1. monoclinic CdZnSb4 [P21/c], temperature: 300: Boltzmann equation in PET-MAD, on a structure that the potential relaxed and DFT didn't isotropic average of the lattice thermal conductivity κl at room temperature from MLP-based BTE calculations 4.59 W/(m·K), lattice thermal conductivity along the most conductive direction at room temperature from the Boltzmann transport equation with a machine-learned potential 5.46 W/(m·K), Boltzmann-transport lattice thermal conductivity κl along the poorest-conducting direction at room temperature from a machine-learned force field 4.06 W/(m·K), lattice thermal conductivity anisotropy ratio κ_max/κ_min at room temperature (BTE, machine-learned potential) 1.34, average lattice thermal conductivity without isotope scattering at room temperature from the Boltzmann transport equation with a machine-learned interatomic potential 4.62 W/(m·K), average fractional linewidth Γ/ω at room temperature from the phonon BTE with an ML potential 1.17 %
2. cubic Au3TaSe4 [P-43m]: r2SCAN+rVV10 mean atomic volume 27 Å³/atom